{"compound": "ZrTiCu4In2", "space_group": "P4/mmm, No. 123", "method": "HSE", "K0 [GPa]": 124}